{"compound": "spinel cadmium thioaluminate", "space_group": "Fd3̄m", "method": "r2SCAN meta-GGA", "mean Cd Bader volume [Å^3]": 19.7, "mean Al Bader volume [Å^3]": 4.8, "mean S Bader volume [Å^3]": 26.8}
{"compound": "GdNiIn2", "space_group": "Cmcm", "method": "r2SCAN meta-GGA", "mean Gd Bader volume [Å^3]": 19.1, "mean Ni Bader volume [Å^3]": 17.6, "mean In Bader volume [Å^3]": 23.4}
{"compound": "intermetallic Y₃Pd₂PtIn₃", "space_group": "P6̄2m", "method": "r2SCAN meta-GGA", "mean Y Bader volume [Å^3]": 15.9, "mean Pd Bader volume [Å^3]": 27.0, "mean Pt Bader volume [Å^3]": 25.6, "mean In Bader volume [Å^3]": 22.9}
{"compound": "ScFeGa3", "space_group": "Pm-3m", "method": "r2SCAN meta-GGA", "mean Sc Bader volume [Å^3]": 11.1, "mean Fe Bader volume [Å^3]": 14.1, "mean Ga Bader volume [Å^3]": 17.5}